## non-crystalline In–Ga–Zn oxide with [In]:[Ga]:[Zn] = 2:1:3, O atom (bonded to 2 In, 1 Ga and 1 Zn; 3.03 Å from the defect) at interstitial H (charge -1; as H on metal; nearest metals In at 1.8 Å, In at 2.5 Å, In at 2.9 Å, In at 3.2 Å and Zn at 3.3 Å)
r²SCAN results
remark: not checked against measurements; a learned potential made the glass; usually not the lowest form at this charge; without the cell's charged background, about 0.2 eV higher per unit of positive charge; with the core hole its sign may differ
initial-state contribution to the O 1s binding energy shift from the average over O atoms in the defect-free film: 0.25 eV
initial-state ΔBE(O 1s) vs. the same atom without the defect: -0.23 eV

## Li + Si system (two neutral atoms in free space), best candidate found for the electronic ground state
scalar-relativistic r²SCAN results
energy of the next electron configuration found above the lowest at 0.35 Å separation: 0.53 eV
energy of the next electron configuration found above the lowest at 0.4 Å separation: 0.10 eV
energy of the next electron configuration found above the lowest at 0.45 Å separation: 0.20 eV
energy of the next electron configuration found above the lowest at 0.5 Å separation: 0.42 eV
energy of the next electron configuration found above the lowest at 0.6 Å separation: 0.88 eV
energy of the next electron configuration found above the lowest at 1.2 Å separation: 0.88 eV

## reaction ring-C6* → chain-C6* on Ni/Si-terminated NiSi(111), chain-C6: a chain of bare carbon atoms, ring-C6: a ring of bare carbon atoms
rev-vdW-DF2 results
remark: not checked against measurements; the surface itself rearranges
ΔE_rxn (species adsorbed separately): 0.82 eV

## pristine Ru(0001), reaction Ru(EtCp)(NC4H4) → C11H12NRu* + H* (by C-H scission; Ru(EtCp)(NC4H4) = (ethylcyclopentadienyl)(pyrrolyl)ruthenium) at a full inhibitor layer of acetic acid (bound by AcOH → C2H3O2* + ½ H2; 7.6 per nm²), less one molecule per cell,, cell footprint 1.57 nm²
r²SCAN+rVV10 results
transition-state C–H distance (reacting atoms): 1.58 Å
transition-state H–Ru distance (reacting atoms): 3.07 Å
transition-state C–Ru distance (reacting atoms): 2.14 Å

## a-InGaZnO4 (cooling rate 270 K/ps), O atom (neighbours Ga at 1.89 Å (which has 4 O), Zn at 2.06 Å (4 O), In at 2.27 Å (4 O), In at 2.45 Å (5 O); 2.45 Å from the defect) at an O vacancy (charge +1; the missing O was bonded to 3 In and 1 Ga; nearest metals In at 1.5 Å, In at 2.1 Å, In at 2.4 Å, Ga at 2.8 Å and In at 3.6 Å)
r²SCAN results
remark: a learned potential made the glass; this form is never the stable one in HSE06
s-orbital spin population in the atom's PAW sphere: 0.006 electrons
p-projected spin density integrated over the atomic PAW sphere: 0.033 electrons

## bare Mo(110) surface versus an amorphous Si3N4 surface with 4.3 NH2 per nm² and 4.3 NH per nm², initial uptake of MoCl5 after the inhibitor benzaldehyde (100 Pa; a full layer wherever it stays), precursor partial pressure 10 Pa
transition-state theory on r²SCAN+rVV10 (no better than guessing on published processes) results
remark: this method missed its lab check on sticking probabilities; first steps on ideal surfaces, not a film's selectivity; one patch of a glass that a learned potential made; the slab has a lower form; this approach missed its lab check on selectivity; uptake on Mo(110) may be too high; uptake on Si3N4 may be too high
log10 of the uptake rate ratio of Mo(110) to Si3N4 at 250 °C: 0.0
log10 of the uptake rate ratio of Mo(110) to Si3N4 at 400 °C: 0.1
log10 of the uptake rate ratio of Mo(110) to Si3N4 at 550 °C: 0.5

## Lu + Ir system (two neutral atoms in free space), most stable electronic state found, E = 0 for the dissociated atoms
scalar-relativistic MP2 results
remark: not checked against measurements; lacks spin-orbit coupling, which matters here; less sure, as one determinant describes the pair poorly
interatomic potential at 1.2 Å: 92.83 eV
interatomic potential at 1.3 Å: 54.02 eV
interatomic potential at 1.4 Å: 30.11 eV

## dissociation of adsorbed AlBrI3 into adsorbed AlBrI2 and an adsorbed I atom on Al-terminated γ-TiAl(110)
harmonic transition-state theory on optB88-vdW//rev-vdW-DF2 results
remark: the same calculation in rev-vdW-DF2 missed its lab check on barriers
log10(kf/s⁻¹) at 200 °C: 12.0
log10(kf/s⁻¹) at 300 °C: 12.0
log10(kf/s⁻¹) at 400 °C: 12.0
log10 of the reverse reaction rate per site in s⁻¹ at unit coverages and 300 °C: 6.1